Task: estimate the HSE06 hybrid DFT result for monoclinic GdNa2IO6 (P21/c, #14).
Answer: theoretical bandgap 4.57 eV

Task: estimate the r2SCAN+rVV10 result for orthorhombic TlSO2Br (Pmmn, #59).
Answer: electron effective mass m* 0.89 m_0